First-principles data

We ran r²SCAN on an O atom (bonded to 1 In, 1 Ga and 1 Zn; to 2 In, 1 Ga and 1 Zn without the defect; 2.79 Å from the defect) at an O vacancy holding one H (charge -1; as H on metal; the missing O was bonded to 3 In; nearest metals In at 1.6 Å, In at 1.9 Å, In at 2.1 Å, Zn at 3.0 Å and Zn at 3.3 Å) in a-InGaZnO4 (low density, 4.75 g/cc) (remark: such values missed their lab check; a learned potential made the glass; it may ionize in a larger cell; metals trap two of the electrons, and in HSE06 such forms are almost never as stable as charge +1) and found that its nuclear quadrupole coupling constant C_Q of ¹⁷O is 4.39 MHz and its electric field gradient asymmetry parameter is 0.86.